Calculated properties

We ran harmonic transition-state theory on optB88-vdW//rev-vdW-DF2 on the formation of adsorbed EtCp and SiI from adsorbed cyclo[C(CH₂CH₃)(SiI)CHCHCHCH] on silicon-terminated IrSi(011) (axis convention b < a < c) (remark: the same calculation in rev-vdW-DF2 missed its lab check on barriers) and found that its log10 of the forward rate constant in s⁻¹ at 200 °C is 2.0, its log10 of the forward rate constant in s⁻¹ at 300 °C is 3.9 and its log10 of the forward rate constant in s⁻¹ at 400 °C is 5.3. We ran harmonic transition-state theory on rev-vdW-DF2 on the reaction WO2(C2H4)Cl* → WO2Cl* + C2H4* on W(110) (remark: this method missed its lab check on barriers) and found that its log10 of the forward rate constant in s⁻¹ at 200 °C is 4.0, its log10 of the forward rate constant in s⁻¹ at 300 °C is 5.7, its log10 of the forward rate constant in s⁻¹ at 400 °C is 6.8 and its log₁₀(k_−1/s⁻¹), reverse step, per site with θ = 1 for each reacting adsorbate, T = 300 °C is 2.1. When the loss of one N atom from adsorbed CH₃C(CH₃)(O)N to the Cu(111) surface, leaving CH₃C(CH₃)O* and N* is calculated with harmonic transition-state theory on optB88-vdW//rev-vdW-DF2 (remark: the same calculation in rev-vdW-DF2 missed its lab check on barriers), the log10 of the forward rate constant in s⁻¹ at 200 °C is 6.7, the log10 of the forward rate constant in s⁻¹ at 300 °C is 8.0, the log10 of the forward rate constant in s⁻¹ at 400 °C is 8.9 and the log₁₀(k_−1/s⁻¹), reverse step, per site with θ = 1 for each reacting adsorbate, T = 300 °C is 11.7. When the surface reaction C₂H₂* → 2 CH* over the Si-terminated (112) plane of tetragonal WSi₂ is calculated with harmonic transition-state theory on optB88-vdW//rev-vdW-DF2 (remark: the same calculation in rev-vdW-DF2 missed its lab check on barriers; the surface itself rearranges), the log10 of the forward rate constant in s⁻¹ at 200 °C is 3.6, the log10 of the forward rate constant in s⁻¹ at 300 °C is 5.3, the log10 of the forward rate constant in s⁻¹ at 400 °C is 6.5, the log₁₀(k_−1/s⁻¹), reverse step, per site with θ = 1 for each reacting adsorbate, T = 300 °C is -1.7 and the log10 of the reaction probability per gas-surface collision at 300 °C is 0.0. When Zn(C₂H₅)(acac)(a) → Zn(C₂H₅)(a) + acac(a) on nickel(111) (acac: acetylacetonate) is calculated with harmonic transition-state theory on RPBE//rev-vdW-DF2 (remark: no saddle was found on the path; the reactant is unbound in this method, so this means little), the log10 of the forward rate constant in s⁻¹ at 200 °C is 12.8, the log10 of the forward rate constant in s⁻¹ at 300 °C is 12.9 and the log10 of the forward rate constant in s⁻¹ at 400 °C is 13.0. We ran harmonic transition-state theory on rev-vdW-DF2 on the surface step Ta(CO)(ads) → Ta(ads) + CO(ads) on Al₃Ta(110) with Al termination (remark: this method missed its lab check on barriers) and found that its log10 of the forward rate constant in s⁻¹ at 200 °C is -3.4, its log10 of the forward rate constant in s⁻¹ at 300 °C is -0.3, its log10 of the forward rate constant in s⁻¹ at 400 °C is 1.9 and its log₁₀(k_−1/s⁻¹), reverse step, per site with θ = 1 for each reacting adsorbate, T = 300 °C is 9.8. We ran harmonic transition-state theory on optB88-vdW//rev-vdW-DF2 on the reaction Ta(NH)Br2* → TaNBr2* + H* on N-terminated ε-TaN(10-11) (remark: the same calculation in rev-vdW-DF2 missed its lab check on barriers) and found that its log10 of the forward rate constant in s⁻¹ at 200 °C is 2.9, its log10 of the forward rate constant in s⁻¹ at 300 °C is 4.7, its log10 of the forward rate constant in s⁻¹ at 400 °C is 5.9 and its log₁₀(k_−1/s⁻¹), reverse step, per site with θ = 1 for each reacting adsorbate, T = 300 °C is -2.2. When the reaction Al(CH3)3Cl* + Rh(CO)2* → Al(CH3)2Cl* + Rh(CH3)(CO)2* on Al/Rh-terminated RhAl(110) is calculated with harmonic transition-state theory on optB88-vdW//rev-vdW-DF2 (remark: the same calculation in rev-vdW-DF2 missed its lab check on barriers; a pose with a barely broken bond is lower), the log10 of the site-normalized forward rate constant in s⁻¹ at unit coverages, 200 °C is 7.5, the log10 of the site-normalized forward rate constant in s⁻¹ at unit coverages, 300 °C is 8.6 and the log10 of the site-normalized forward rate constant in s⁻¹ at unit coverages, 400 °C is 9.4. We ran harmonic transition-state theory on r2SCAN+rVV10//rev-vdW-DF2 on the reaction HCHO* → CH2* + O* on Ir(111) (remark: the same calculation in rev-vdW-DF2 missed its lab check on barriers) and found that its log10 of the forward rate constant in s⁻¹ at 200 °C is 2.9, its log10 of the forward rate constant in s⁻¹ at 300 °C is 4.8, its log10 of the forward rate constant in s⁻¹ at 400 °C is 6.1, its log₁₀(k_−1/s⁻¹), reverse step, per site with θ = 1 for each reacting adsorbate, T = 300 °C is 2.0 and its log10 of the reaction probability per gas-surface collision at 300 °C is -1.8. We ran harmonic transition-state theory on rev-vdW-DF2 on the reaction Al(N(CH3)2)3* → Al(N(CH3)2)2* + N(CH3)2* on Al-terminated RuAl(100) (remark: this method missed its lab check on barriers) and found that its log10 of the forward rate constant in s⁻¹ at 200 °C is 5.1, its log10 of the forward rate constant in s⁻¹ at 300 °C is 6.5, its log10 of the forward rate constant in s⁻¹ at 400 °C is 7.5, its log₁₀(k_−1/s⁻¹), reverse step, per site with θ = 1 for each reacting adsorbate, T = 300 °C is 9.0 and its log10 of the reaction probability per gas-surface collision at 300 °C is 0.0. When the reaction Ni(dmap)2* + H* → Ni(dmap)* + Hdmap* on Si-terminated NiSi2(111) (Hdmap: 1-dimethylamino-2-propanol, dmap: 1-dimethylamino-2-propoxide) is calculated with harmonic transition-state theory on rev-vdW-DF2 (remark: this method missed its lab check on barriers; the path may rise further; only an estimate, as no saddle converged), the log10 of the site-normalized forward rate constant in s⁻¹ at unit coverages, 200 °C is -1.4, the log10 of the site-normalized forward rate constant in s⁻¹ at unit coverages, 300 °C is 1.0, the log10 of the site-normalized forward rate constant in s⁻¹ at unit coverages, 400 °C is 2.7 and the log₁₀(k_−1/s⁻¹), reverse step, per site with θ = 1 for each reacting adsorbate, T = 300 °C is -19.8. We ran harmonic transition-state theory on optB88-vdW//rev-vdW-DF2 on the loss of one H atom from adsorbed CCHCHCHCH(C)O to the Ru(101̄5) surface, leaving CCHCCHCH(C)O* and H* (remark: the same calculation in rev-vdW-DF2 missed its lab check on barriers) and found that its log10 of the forward rate constant in s⁻¹ at 200 °C is 0.2, its log10 of the forward rate constant in s⁻¹ at 300 °C is 2.6, its log10 of the forward rate constant in s⁻¹ at 400 °C is 4.2 and its log₁₀(k_−1/s⁻¹), reverse step, per site with θ = 1 for each reacting adsorbate, T = 300 °C is 5.5. We ran harmonic transition-state theory on r2SCAN+rVV10//rev-vdW-DF2 on SiBr₄* → SiBr₃* + Br* on the Si-terminated tetragonal MoSi₂(112) surface (remark: the same calculation in rev-vdW-DF2 missed its lab check on barriers) and found that its log10 of the forward rate constant in s⁻¹ at 200 °C is 7.1, its log10 of the forward rate constant in s⁻¹ at 300 °C is 8.2, its log10 of the forward rate constant in s⁻¹ at 400 °C is 9.0, its log₁₀(k_−1/s⁻¹), reverse step, per site with θ = 1 for each reacting adsorbate, T = 300 °C is -7.3 and its log10 of the reaction probability per gas-surface collision at 300 °C is -3.9. When the loss of one H atom from adsorbed NHNH to the Mo(321) surface, leaving NHN* and H* is calculated with harmonic transition-state theory on r2SCAN+rVV10//rev-vdW-DF2 (remark: the same calculation in rev-vdW-DF2 missed its lab check on barriers), the log10 of the forward rate constant in s⁻¹ at 200 °C is 2.8, the log10 of the forward rate constant in s⁻¹ at 300 °C is 4.7, the log10 of the forward rate constant in s⁻¹ at 400 °C is 6.0, the log₁₀(k_−1/s⁻¹), reverse step, per site with θ = 1 for each reacting adsorbate, T = 300 °C is -0.9 and the log10 of the reaction probability per gas-surface collision at 300 °C is 0.0. We ran harmonic transition-state theory on RPBE//rev-vdW-DF2 on the dissociation of Al(N(CH₃)₂)3Cl* into Al(N(CH₃)₂)2Cl* and N(CH₃)₂* on Al/Co-terminated CoAl(110) (remark: the program warned about an electronic state) and found that its log10 of the forward rate constant in s⁻¹ at 200 °C is 7.1, its log10 of the forward rate constant in s⁻¹ at 300 °C is 8.0, its log10 of the forward rate constant in s⁻¹ at 400 °C is 8.6 and its log₁₀(k_−1/s⁻¹), reverse step, per site with θ = 1 for each reacting adsorbate, T = 300 °C is -1.8. We ran harmonic transition-state theory on r2SCAN+rVV10//rev-vdW-DF2 on ScCp2Cl* + AlI₃* → ScCp2* + AlClI₃* on the Al/Sc-terminated Al₃Sc(111) surface (remark: the same calculation in rev-vdW-DF2 missed its lab check on barriers; further bonds break past the saddle) and found that its log10 of the site-normalized forward rate constant in s⁻¹ at unit coverages, 200 °C is 3.6, its log10 of the site-normalized forward rate constant in s⁻¹ at unit coverages, 300 °C is 5.2, its log10 of the site-normalized forward rate constant in s⁻¹ at unit coverages, 400 °C is 6.3 and its log₁₀(k_−1/s⁻¹), reverse step, per site with θ = 1 for each reacting adsorbate, T = 300 °C is 12.2. We ran harmonic transition-state theory on RPBE//rev-vdW-DF2 on the surface reaction CHCHCH(ads) + O(ads) → CHCHC(ads) + OH(ads) on Rh(211) and found that its log10 of the site-normalized forward rate constant in s⁻¹ at unit coverages, 200 °C is 1.5, its log10 of the site-normalized forward rate constant in s⁻¹ at unit coverages, 300 °C is 3.5, its log10 of the site-normalized forward rate constant in s⁻¹ at unit coverages, 400 °C is 4.9 and its log₁₀(k_−1/s⁻¹), reverse step, per site with θ = 1 for each reacting adsorbate, T = 300 °C is -3.0. When the decomposition of adsorbed Al(acac)I into adsorbed AlI and adsorbed acetylacetonate on IrAl(110) with Al/Ir termination (acac: acetylacetonate) is calculated with harmonic transition-state theory on r2SCAN+rVV10//rev-vdW-DF2 (remark: the same calculation in rev-vdW-DF2 missed its lab check on barriers; DFT didn't follow the whole path), the log10 of the forward rate constant in s⁻¹ at 200 °C is -3.2, the log10 of the forward rate constant in s⁻¹ at 300 °C is -0.3, the log10 of the forward rate constant in s⁻¹ at 400 °C is 1.7 and the log₁₀(k_−1/s⁻¹), reverse step, per site with θ = 1 for each reacting adsorbate, T = 300 °C is 7.5. We ran harmonic transition-state theory on optB88-vdW//rev-vdW-DF2 on the reaction CHNH* → HCN* + H* on Si-terminated PtSi(011) (axes b < a < c) (remark: the same calculation in rev-vdW-DF2 missed its lab check on barriers) and found that its log10 of the forward rate constant in s⁻¹ at 200 °C is 1.6, its log10 of the forward rate constant in s⁻¹ at 300 °C is 3.8, its log10 of the forward rate constant in s⁻¹ at 400 °C is 5.4 and its log₁₀(k_−1/s⁻¹), reverse step, per site with θ = 1 for each reacting adsorbate, T = 300 °C is 1.7. When the reaction Ni(Me-amd)2* + H* → Ni(Me-amd)* + HMe-amd* on Ni/Si-terminated NiSi(111) (HMe-amd: N,N'-dimethylacetamidine, Me-amd: N,N'-dimethylacetamidinate) is calculated with harmonic transition-state theory on rev-vdW-DF2 (remark: this method missed its lab check on barriers), the log10 of the site-normalized forward rate constant in s⁻¹ at unit coverages, 200 °C is -3.1, the log10 of the site-normalized forward rate constant in s⁻¹ at unit coverages, 300 °C is -0.1, the log10 of the site-normalized forward rate constant in s⁻¹ at unit coverages, 400 °C is 2.0 and the log₁₀(k_−1/s⁻¹), reverse step, per site with θ = 1 for each reacting adsorbate, T = 300 °C is -7.2. We ran harmonic transition-state theory on r2SCAN+rVV10//rev-vdW-DF2 on the elementary step SiF₃N(CH₃)₂* + * → SiF₂N(CH₃)₂* + F* on TaSi₂(101̄2) with Si termination (remark: the same calculation in rev-vdW-DF2 missed its lab check on barriers; DFT didn't follow the whole path) and found that its log10 of the forward rate constant in s⁻¹ at 200 °C is 5.7, its log10 of the forward rate constant in s⁻¹ at 300 °C is 6.7, its log10 of the forward rate constant in s⁻¹ at 400 °C is 7.4, its log₁₀(k_−1/s⁻¹), reverse step, per site with θ = 1 for each reacting adsorbate, T = 300 °C is 0.7 and its log10 of the reaction probability per gas-surface collision at 300 °C is -5.6. When *CCHCHCHCHC → *CHCHCHC + *CHC on the Si-terminated (111) facet of C54-TiSi₂ is calculated with harmonic transition-state theory on r2SCAN+rVV10//rev-vdW-DF2 (remark: the same calculation in rev-vdW-DF2 missed its lab check on barriers; the barrier may be far too high, as the path may not begin at the reactant's lowest pose), the log10 of the forward rate constant in s⁻¹ at 200 °C is 2.1, the log10 of the forward rate constant in s⁻¹ at 300 °C is 4.1 and the log10 of the forward rate constant in s⁻¹ at 400 °C is 5.4. We ran harmonic transition-state theory on RPBE//rev-vdW-DF2 on the elementary step AlH(CH₃)₂* → Al(CH₃)₂* + H* on the Al-terminated (001) surface of θ-phase CuAl₂ at a preadsorbed Cu coverage of 21.9 nm⁻² (surface cell area 1.46 nm²) (remark: the surface itself rearranges; the layer rearranges into a lower form than its reference; it may split as it lands; the layer has a lower arrangement that the search missed; the barrier may be too high, as the path starts above the reactants' lowest state; counts from the reactant's rearranged layer; the layer is metastable) and found that its log10 of the forward rate constant in s⁻¹ at 200 °C is 0.9, its log10 of the forward rate constant in s⁻¹ at 300 °C is 3.2 and its log10 of the forward rate constant in s⁻¹ at 400 °C is 4.8. When the reaction AlH(Cp)* → Al(Cp)* + H* on Al-terminated Al3Ti(110) is calculated with harmonic transition-state theory on rev-vdW-DF2 (remark: this method missed its lab check on barriers), the log10 of the forward rate constant in s⁻¹ at 200 °C is 9.3, the log10 of the forward rate constant in s⁻¹ at 300 °C is 10.0, the log10 of the forward rate constant in s⁻¹ at 400 °C is 10.6 and the log₁₀(k_−1/s⁻¹), reverse step, per site with θ = 1 for each reacting adsorbate, T = 300 °C is 10.1. When SiH₃SiH₂SiH₂* → SiH₃SiH₂* + SiH₂* on Co/Si-terminated CoSi(100) is calculated with harmonic transition-state theory on r2SCAN+rVV10//rev-vdW-DF2 (remark: the same calculation in rev-vdW-DF2 missed its lab check on barriers; an adsorbate has partly split; only an estimate, as no saddle converged; the slab's lower magnetic state isn't used), the log10 of the forward rate constant in s⁻¹ at 200 °C is 6.3, the log10 of the forward rate constant in s⁻¹ at 300 °C is 7.5 and the log10 of the forward rate constant in s⁻¹ at 400 °C is 8.4. When the elementary step MoONCl₃* + H* → MoONCl₂* + HCl* on β-Mo₂N(001) with mixed Mo/N termination is calculated with harmonic transition-state theory on optB88-vdW//rev-vdW-DF2 (remark: the same calculation in rev-vdW-DF2 missed its lab check on barriers; the saddle is mainly another motion than the bond's breaking), the log10 of the site-normalized forward rate constant in s⁻¹ at unit coverages, 200 °C is -9.4, the log10 of the site-normalized forward rate constant in s⁻¹ at unit coverages, 300 °C is -5.2, the log10 of the site-normalized forward rate constant in s⁻¹ at unit coverages, 400 °C is -2.3 and the log₁₀(k_−1/s⁻¹), reverse step, per site with θ = 1 for each reacting adsorbate, T = 300 °C is -1.6. When the reaction NH* + O* → OH* + N* on Si-terminated NbSi2(10-12) is calculated with harmonic transition-state theory on r2SCAN+rVV10//rev-vdW-DF2 (remark: the same calculation in rev-vdW-DF2 missed its lab check on barriers; the surface itself rearranges), the log10 of the site-normalized forward rate constant in s⁻¹ at unit coverages, 200 °C is 2.1, the log10 of the site-normalized forward rate constant in s⁻¹ at unit coverages, 300 °C is 4.0, the log10 of the site-normalized forward rate constant in s⁻¹ at unit coverages, 400 °C is 5.3 and the log₁₀(k_−1/s⁻¹), reverse step, per site with θ = 1 for each reacting adsorbate, T = 300 °C is 10.9. We ran harmonic transition-state theory on rev-vdW-DF2 on the elementary step Al(C₂H₅)Cl₂* → Al(C₂H₅)Cl* + Cl* on the Al-terminated (110) surface of γ-TiAl (remark: this method missed its lab check on barriers) and found that its log10 of the forward rate constant in s⁻¹ at 200 °C is 10.5, its log10 of the forward rate constant in s⁻¹ at 300 °C is 10.9, its log10 of the forward rate constant in s⁻¹ at 400 °C is 11.1, its log₁₀(k_−1/s⁻¹), reverse step, per site with θ = 1 for each reacting adsorbate, T = 300 °C is 12.1 and its log10 of the reaction probability per gas-surface collision at 300 °C is 0.0. When the reaction MoO₂Br₂* + SiI₃* → MoO₂Br* + SiBrI₃* on the Si-terminated Mo₃Si(110) surface is calculated with harmonic transition-state theory on RPBE//rev-vdW-DF2 (remark: a much lower path may exist; only an estimate, as no saddle converged), the log10 of the site-normalized forward rate constant in s⁻¹ at unit coverages, 200 °C is 3.7, the log10 of the site-normalized forward rate constant in s⁻¹ at unit coverages, 300 °C is 5.3, the log10 of the site-normalized forward rate constant in s⁻¹ at unit coverages, 400 °C is 6.4 and the log₁₀(k_−1/s⁻¹), reverse step, per site with θ = 1 for each reacting adsorbate, T = 300 °C is 6.7. We ran harmonic transition-state theory on optB88-vdW//rev-vdW-DF2 on CH₃CH₂CH₃* → CH₃CH₂CH₂* + H* on Si-terminated HfSi(210) (b < c < a) (remark: the same calculation in rev-vdW-DF2 missed its lab check on barriers) and found that its log10 of the forward rate constant in s⁻¹ at 200 °C is 1.5, its log10 of the forward rate constant in s⁻¹ at 300 °C is 3.3, its log10 of the forward rate constant in s⁻¹ at 400 °C is 4.6, its log₁₀(k_−1/s⁻¹), reverse step, per site with θ = 1 for each reacting adsorbate, T = 300 °C is 8.7 and its log10 of the reaction probability per gas-surface collision at 300 °C is -7.8. We ran harmonic transition-state theory on optB88-vdW//rev-vdW-DF2 on the AlI₃ + NiCl₂ → AlClI₃ + NiCl reaction with all species adsorbed on Al/Ni-terminated NiAl(110) (remark: the same calculation in rev-vdW-DF2 missed its lab check on barriers; close to its periodic image, so may depend on the cell's size; only an estimate, as no saddle converged; further bonds break past the saddle) and found that its log10 of the site-normalized forward rate constant in s⁻¹ at unit coverages, 200 °C is 7.7, its log10 of the site-normalized forward rate constant in s⁻¹ at unit coverages, 300 °C is 8.5 and its log10 of the site-normalized forward rate constant in s⁻¹ at unit coverages, 400 °C is 9.0.